Formula, Symmetry, System, Theory, Result
CaPbHf2O6, Imm2, -, DFT (PBEsol), volume 13 Å³/atom
SrScInSnO6, R3, -, DFT (PBEsol), electron effective mass 0.33 m_e
MoAlN2, P3m1, -, PET-MAD-S 1.6 (machine-learned potential), formation energy -0.8 eV/atom
MgTiIrZn, F-43m, -, rVV10, density of states within about 0.2 eV of the Fermi level 0.794 states/eV per atom; mean Fermi velocity 3.082 10⁵ m/s
SnSi3CGe3, P3m1, -, HSE06 hybrid DFT, bulk modulus 93 GPa
ScAgS2, P3m1, -, SevenNet-0 (machine-learned potential), volume 21 Å³/atom
IrCoAl2, Fm-3m, on the lattice of IrRhAl2, optB88-vdW, density of states within about 0.2 eV of the Fermi level 0.454 states/eV per atom; mean Fermi velocity 3.655 10⁵ m/s; spin polarisation near the Fermi level 36.42 %; largest spin moment on one atom 0.249 μB
Sc2IrPd, P4/mmm, -, r2SCAN meta-GGA, formation energy -1.0 eV/atom